In7N2P3As2 (space group Cm) was studied in MACE-MPA-0+D3(BJ) (machine-learned potential) (remark: without LO-TO splitting), where its highest zone-center phonon equals 480 cm-1.

Bi₂FeO₆Ru (space group R3) (biaxial ε∥ = +0.8%, (0001) plane) was studied in DFT-PBE, where its volume equals 12.9 Å³/atom.

Within DFT-PBEsol, AsCa₃Cl₃ (space group Pm3̄m) is found to have a volume of 26.3 Å³/atom.

ordered Cs₀.₇₅Rb₀.₂₅F (space group Cmmm) was studied in DFT-PBE, where its volume equals 27.4 Å³/atom.

Within DFT-PBEsol, ZrGeO₄ (zirconium germanate) (space group I4₁/a) is found to have a lowest optical phonon at the zone centre (negative if imaginary) of 160.2 cm⁻¹, a mean electronic relative permittivity of 4.943, a long-wavelength refractive index (mean over directions) of 2.223 and a birefringence (extraordinary less ordinary index) of -0.062.

Within GW (G0W0 from PBE), zinc-blende ZnSe (space group F-43m) is found to have a calculated smallest direct gap of 2.264 eV. As measured, ZnSe (F-43m) has a band gap of 2.8 eV (0 K).

A sheet of ScSbS3 was studied in AM05, where its electron affinity equals 4.24 eV.

magnesium scandium sulfide thiospinel (relaxed from Fd-3m) was studied in PET-OMat-S (machine-learned potential), where its formation energy equals -1.79 eV/atom.

Within PET-OMat-S (machine-learned potential), ordered Hf₀.₁₂₅Zr₀.₈₇₅N (space group I4/mmm) (uniaxially strained by -1% along [100]) is found to have an energy relative to the unstrained cell of 1.705 meV/atom and a uniaxial stress, positive in tension of -4.649 GPa.

A nanosheet of C (carbon) was studied in AM05 (remark: without LO-TO splitting), where its highest zone-center phonon equals 1588 cm-1.

FeCo2Ni3 (space group C2/m) was studied in PET-OMat-S (machine-learned potential), where its volume equals 11.0 Å³/atom.

Within DFT-PBE, Br₃Na₄Sb₃ (space group Cm) is found to have a density of states within about 0.2 eV of the Fermi level of 0.288 states/eV per atom.